Computed values

- BaSn2BrF5 (space group P4/nmm): r²SCAN ab-plane effective electron mass 0.65 mₑ, conduction-band effective mass along c 0.43 mₑ
- Sr$_2$ClF$_3$ (space group P-3m1): r²SCAN ab-plane effective electron mass 0.48 mₑ, conduction-band effective mass along c 0.57 mₑ
- K4RaU3O12 (space group R-3m): r²SCAN ab-plane effective electron mass 49 mₑ
- ZnN$_4$H$_8$Cl$_2$ (space group C2/m): r²SCAN+rVV10 effective mass of electrons at an angle of 19° to [101] 0.52 mₑ, b-axis electron effective mass 0.55 mₑ, effective mass of electrons at an angle of 23° to [10−1] 1.4 mₑ